Simulation summary

Formula, System, Method, Remark, Result
bare C54-TiSi2(001), "surface Ti atom (bonded to 5 Si, and to Br of the adsorbate; 0.1 Å above the adsorbate-free surface's top heavy atom) beside adsorbed atomic Br, coverage 0.64 per nm²", r²SCAN on r²SCAN+rVV10 geometries, "the thin slab distorts; the surface is metastable, as it has a lower form; includes a rearrangement of the slab; a bond of the surface opens", ground-state Bader charge of Ti 1.26 e; q_Bader(Ti) with the core hole (hole charge included) 0.85 e
hydroxylated anatase TiO2(001) at a terminal OH coverage of 4.7 nm⁻², "Ti atom (in C11H19O2Ti; bonded to 2 O and 5 C, and to O of the surface) of the adsorbed product of the step O-Ti(C5Me5)(OMe)2* + H2O → O-Ti(C5Me5)(OH)(OMe)* + MeOH (earlier: Ti(C5Me5)(OMe)3 binds at O-H and loses OMe as MeOH), adsorbed at an areal density of 0.78/nm²", r²SCAN on r²SCAN+rVV10 geometries, the real surface's full reconstruction is left out; the product may have lower forms, ground-state Bader charge of Ti 2.09 e; q_Bader(Ti) with the core hole (hole charge included) 1.83 e; gain in QTAIM electron population of the adsorbate due to the core hole (exaggerates the charge transfer) 0.33
bare TiN(100), "surface Ti atom (bonded to 5 N, and to O of the adsorbate; 0.2 Å above the adsorbate-free surface's top heavy atom) beside the adsorbed product of the step H2O → OH* + H* (H2O dissociates at a bond to H), coverage 0.86 per nm²", r²SCAN on r²SCAN+rVV10 geometries, the product may have lower forms, ground-state Bader charge of Ti 2.03 e; q_Bader(Ti) with the core hole (hole charge included) 1.68 e
clean β-Si3N4(0001) surface, "Ti atom (in C6H18N3Ti; bonded to 3 N, and to 3 N of the surface) of reacted Ti(NMe2)4 (split into C6H18N3Ti (on N and Si) and C2H6N (on Si)), adsorbed at an areal density of 0.67/nm²", r²SCAN on r²SCAN+rVV10 geometries, "the surface is metastable, as it has a lower form; other products may be lower", ground-state Bader charge of Ti 2.08 e